{"compound": "TiNbGe", "space_group": "P-62m, #189", "system": "point defect V_Nb (q = 0), 27-atom cell, from the pure elements", "method": "SOGGA", "remark": "doubtful: it includes the strain energy of another functional's geometry", "E_f [eV]": 3.01}
{"compound": "Pt2NiCu3", "space_group": "I4_1/amd, #141", "system": "(001) surface plane, 11.0 Å film", "method": "DFT (r2SCAN)", "average nearest-neighbor distance [Å]": 2.555, "separation of the film's two opposite outermost atomic planes [Å]": 9.073, "shortest interatomic distance [Å]": 2.533}
{"compound": "PdAu6", "space_group": "P4/mmm", "method": "DFT (PBEsol)", "density of states N(E) averaged over approximately EF ± 0.4 eV [states/eV per atom]": 0.307}
{"compound": "Ti2Ag", "space_group": "I4/mmm, #139", "system": "point defect Rh_Ag, 1 in 9", "method": "r2SCAN+SOC", "substitution energy E_sub [eV]": -1.26}